First-principles data

* OH-terminated α-cristobalite SiO2(101) with 4.9 single Si-OH groups per nm², loss peak (mostly the antisymmetric deformation of CH3 bonded to Si; the lower in wavenumber of 2 such) in the infrared difference spectrum (after less before, reacting groups only, field normal to the surface, 20 cm-1 line width) of the step O-SiMe3* + ZnEt2 → O-ZnEt* + SiMe3Et (earlier: SiMe3(NMe2) binds at O-H and loses NMe2 as HNMe2), cell covering 1.6 square nanometres: r2SCAN+rVV10 (remark: such values missed their lab check in r2SCAN+rVV10; the product may have lower forms) harmonic wavenumber 1446 cm^-1